Simulation summary

wurtzite aluminium nitride (P6_3mc, hexagonal), B–C defect pair (BAl–CN), charge +2, spin 1/2, about Cs symmetry, nucleus: N with 4 Al at 1.86 to 1.93 Å, 3.32 Å from the atom with the most spin, mean of 2 alike by DD-PBE0 on HSE06 geometries → ¹⁴N isotropic hyperfine coupling constant 4.17 MHz, axial part b of the ¹⁴N hyperfine interaction (A∥ = a_iso + 2b) 1.37 MHz, local spin population from Voronoi analysis 0.024 electrons
wurtzite GaN (P63mc), Zn on Ga's site next to Zn on Ga's site, charge -1, spin 1/2, about Cs symmetry, nucleus: N with 2 Ga at 1.92 to 1.93 Å and 2 Zn at 2.06 to 2.07 Å, with the most spin by PBEsol on HSE06 geometries → ¹⁴N isotropic hyperfine coupling constant 9.93 MHz, axial part b of the ¹⁴N hyperfine interaction (A∥ = a_iso + 2b) 15.8 MHz, ¹⁴N quadrupole coupling constant e²qQ/h 1.99 MHz, local spin population from Voronoi analysis 0.334 electrons
h-boron nitride (P6_3/mmc, hexagonal), C–C defect pair (CN–CN), at the measured lattice, charge -1, spin 1/2, about C2v symmetry, nucleus: N with 3 B at 1.43 to 1.46 Å, 2.53 Å from the atom with the most spin, mean of 2 alike by PBEsol on HSE06 geometries → ¹⁴N isotropic hyperfine coupling constant 0.20 MHz, axial part b of the ¹⁴N hyperfine interaction (A∥ = a_iso + 2b) 1.19 MHz, ¹⁴N quadrupole coupling constant e²qQ/h -0.55 MHz, local spin population from Voronoi analysis 0.023 electrons
β-trisilicon tetranitride (P6_3/m, hexagonal), C–Ti defect pair (CSi–TiSi), charge +1, spin 1/2, about C1 symmetry, nucleus: N with 2 Si at 1.72 Å and 1 Ti at 1.88 Å, 2.77 Å from the atom with the most spin by hybrid DFT (HSE06) → ¹⁴N isotropic hyperfine coupling constant 7.30 MHz, axial part b of the ¹⁴N hyperfine interaction (A∥ = a_iso + 2b) 4.31 MHz, ¹⁴N quadrupole coupling constant e²qQ/h 0.81 MHz, EFG asymmetry (Vxx − Vyy)/Vzz 0.37, local spin population from Voronoi analysis 0.076 electrons, l = 0 projected spin population in the atom's PAW sphere 0.003 electrons